formula & symmetry & system & method & remark & lowest stable charge [e] \\
\hline
Si2CN4 (silicon carbodiimide nitride) & Aea2 & Rh_C & DD-RSH-CAM & a charge may not be stable; the carriers may be the host's own; a further charge may be stable & -5 \\
ceria (cerium dioxide) & - & Fe_i & r2SCAN with HSE06 band edges & a lower state may be missing; a further charge may be stable & 0.00 \\
S3SeZn4 & P-43m & Rh_Zn, alloy with an ordered atomic arrangement & r2SCAN with HSE06 band edges & - & -1 \\
rhombohedral bismuth(III) selenide & R-3m & Au_i & hybrid DFT (HSE06) & a lower state may be missing; a further charge may be stable; this method missed its lab check & 0.00 \\
magnesium aluminum oxide spinel & - & Pt_i & DD-RSH-CAM & a lower state may be missing; a further charge may be stable; this method missed its lab check & -2 \\
magnesium cadmium telluride (Mg3CdTe4) & P-43m & P_i, alloy with an ordered atomic arrangement & DD-RSH-CAM & a lower state may be missing; this method missed its lab check & -1 \\
gallium aluminum antimonide (GaAlSb2) & P-4m2 & Pd_Al, alloy with an ordered atomic arrangement & r2SCAN+rVV10 with HSE06 band edges & a charge may not be stable; a further charge may be stable & -2 \\
hexagonal lanthana & P-3m1 & Co_La & r2SCAN with HSE06 band edges & a further charge may be stable; a charge may not be stable; this method missed its lab check & -4 \\
2H-MoSe2 & P63/mmc & Ir on Mo's site & r2SCAN+rVV10 with HSE06 band edges & a lower state may be missing; a further charge may be stable & -1 \\
Al4AsSb3 & P-43m & Ni_i, alloy with an ordered atomic arrangement & r2SCAN+rVV10 with HSE06 band edges & a lower state may be missing & 0.00 \\